{"compound": "Ti5Si3", "space_group": "P63/mcm, hexagonal", "system": "diffusion of interstitial He", "method": "DFT-r2SCAN", "remark": "not checked against measurements", "migration energy for three-dimensional diffusion excluding zero-point energy [eV]": 2.46, "activation barrier for 3D migration including zero-point vibrational energy [eV]": 2.48}
{"compound": "Ta", "space_group": "P42/mnm", "system": "He migration by the interstitial mechanism", "method": "r2SCAN+rVV10 on rescaled r2SCAN geometries", "remark": "not checked against measurements", "migration energy for three-dimensional diffusion excluding zero-point energy [eV]": 0.52, "ZPE-corrected 3D migration barrier (ZPE from r2SCAN) [eV]": 0.53}